Calculated properties

According to r²SCAN+SOC, hexagonal Br6OSr4 (P63mc, no. 186) has a r2SCAN gap with SOC of 5.11 eV.